Calculated properties

Ni₇Rh₂Pd in P1̄ by DFT-r2SCAN => average partial charge on nickel by Bader partitioning 0.11 e, average partial charge on rhodium by Bader partitioning -0.25 e, average partial charge on palladium by Bader partitioning -0.30 e